trigonal Cl<sub>9</sub>Cs<sub>3</sub>P<sub>2</sub> (space group #164), neutral phosphorus-site vacancy, supercell size: 28 atoms | vdW-DF-C09 (remark: doubtful) | net spin moment of the cell: 0.993 μB
tetragonal GeO<sub>8</sub>Zr<sub>3</sub> (space group #121), neutral zirconium-site vacancy (4-fold site), supercell size: 24 atoms | DFT-PBEsol | net spin moment of the cell: 4 μB | largest spin moment on one atom: 0.547 μB